Simulation summary

| Crystal | Case | Theory | Remark | E(+1/0) − E_V, with E_V of amorphous ZrO2 [eV] |
|---|---|---|---|---|
| V_O–H complex near the a-ZrO2/a-Al2O3 interface | a-Al2O3 side of interface 1, d = 0.9 Å | HSE06 hybrid DFT | one site in one model; the glass itself may hold the carrier; a nearby site is lower; a lower state of another sort isn't counted; this method missed its lab check | 4.66 |